First-principles data

Calculations on ZnCd5O6 in #12 with r2SCAN yield a mean phonon frequency of 231 cm-1, a Debye temperature of the mean phonon frequency of 442 K, a widest phonon gap of 0 cm-1, a zero point energy of 42.9 meV/atom and an isochoric specific heat at 298 K of 0.366 J/(g K).